| compound | system | functional | remark | net charge on O from ground-state IAO population analysis [e] |
|---|---|---|---|---|
| amorphous In3GaZn2O8 with an amorphous HfO2 overlayer | O atom (bonded to 3 In at 2.17 to 2.42 Å and 1 Hf at 2.21 Å; 5.0 Å from the defect's centre; 1.1 Å into the amorphous In3GaZn2O8 from the interface) at an O vacancy (charge 0; 0.1 Å into the amorphous HfO2 from the interface) in a stack | DFT-HSE06 | one small model of the interface | -0.85 |
| amorphous InGaZnO4 with an amorphous Al2O3 overlayer | O atom (bonded to 1 Al at 1.76 Å and 2 In at 2.05 to 2.16 Å; 4.2 Å from the defect's centre; 2.0 Å into the amorphous InGaZnO4 from the interface) at an O vacancy with added 2 Cl (charge 0; 0.9 Å into the amorphous InGaZnO4 from the interface) in a stack | DFT-HSE06 | one small model of the interface; includes a wider rearrangement of the stack | -0.88 |
| (001)-oriented monoclinic HfO2 on amorphous SiO2 | O atom (bonded to 1 H at 0.96 Å and 2 Hf at 2.12 to 2.16 Å; bonded to the added H; 0.2 Å into the monoclinic HfO2 from the interface) at an O vacancy with added 2 H (charge +4; 0.1 Å into the amorphous SiO2 from the interface) in a stack | DFT-HSE06 | one small model of the interface; the passivant doesn't stay bonded at the defect | -0.78 |
| SiO2/4H-SiC stack with (0001) and (000-1) interfaces | O atom (bonded to 3 Si at 1.89 to 1.92 Å; 0.3 Å from the defect's centre; 0.9 Å into the 4H-SiC from the interface at the Si face (0001) of 4H-SiC) at a C vacancy (charge +2; 1.3 Å into the 4H-SiC from the interface at the Si face (0001) of 4H-SiC) in a stack | DFT-HSE06 | one small model of the interface; atoms move off their sites | -0.78 |
| amorphous-Al2O3/β-Ga2O3(-201) stack | O atom (bonded to 2 Al at 1.76 to 1.86 Å and 1 Ga at 2.12 Å; 2.5 Å from the defect's centre; 1.2 Å into the amorphous Al2O3 from the interface) at interstitial H (charge -1; 1.1 Å into the amorphous Al2O3 from the interface) in a stack | DFT-HSE06 | one small model of the interface; the glass has partly ordered | -0.86 |
| amorphous InGaZn4O7 with an amorphous Al2O3 overlayer | added O atom (bonded to 2 Al at 1.78 to 1.84 Å and 1 In at 2.12 Å; 0.3 Å into the amorphous Al2O3 from the interface) at interstitial O (charge -2; 0.3 Å into the amorphous Al2O3 from the interface) in a stack | DFT-HSE06 | one small model of the interface; includes a wider rearrangement of the stack; atoms move off their sites | -0.89 |
| unstrained Si0.25Ge0.75(001) with an overlayer of SiO2 | O atom (bonded to 2 Si at 1.60 to 1.66 Å with an angle of 134°; 3.4 Å from the defect's centre; 1.5 Å into the amorphous SiO2 from the interface) at a Ge dangling bond (backed by two Ge and one Si) (charge -1; 0.3 Å into the Si0.25Ge0.75 from the interface) in a stack | DFT-HSE06 | one small model of the interface; the alloy is an ordered stand-in | -0.92 |
| HfO2/SiO2 on a (001)-oriented silicon substrate | O atom (bonded to 4 Hf at 2.10 to 2.50 Å; 5.2 Å from the defect's centre; 3.1 Å into the amorphous HfO2 from the SiO2/HfO2 interface nearest the channel's upper face) at an O vacancy (charge 0; 4.5 Å into the amorphous HfO2 from the SiO2/HfO2 interface nearest the channel's upper face) in a stack | DFT-HSE06 | one small model of the interface | -0.81 |